Calculated properties

DFT-PBEsol gives IrCo$_6$(10$\bar{1}$1) surface (#148) (d$_{slab}$ = 4.2 Å) a net magnetization of 1.60 μB per atom.
DFT-r2SCAN predicts that ordered Hf$_{1.5}$Ti$_{1.5}$CrN$_4$ (#71) has an average DOS within approximately ±0.4 eV of the Fermi level of 0.368 states/eV per atom, a spin polarization around the Fermi energy of 8.51 %, a largest on-site spin moment of 2.880 μB and an excess enthalpy over a mechanical mixture of P4/mmm Ti$_3$CrN$_4$ and P4/mmm Hf$_3$CrN$_4$ of 12.24 meV per atom.
DFT-r2SCAN predicts that a neutral In-on-Ga antisite defect in a sheet of ordered In$_{0.5}$Ga$_{0.5}$Se (48 atoms/cell) (remark: doubtful) has an electron affinity (EA) of 3.53 eV.
SevenNet-l3i5 (machine-learned potential) gives TaNbP2 (Cm) (remark: without LO-TO splitting) a highest-frequency Γ mode without LO–TO splitting of 353 cm-1.